DFT results

compound & case & method & remark & electrostatic potential step (vacuum above minus below) [mV] & interlayer shear mode of rigid layers [cm-1] & interlayer breathing mode of rigid layers [cm-1] \\
\hline
a bilayer of GaSe-type Ga2SSe (Se-Ga-Ga-S from the bottom) on ZrS2 in AbC AccA stacking & sites lettered from the bottom, anions in capitals, strained to a common lattice & rev-vdW-DF2 & not checked against measurements & -156.1 & 17.0 & 34.9 \\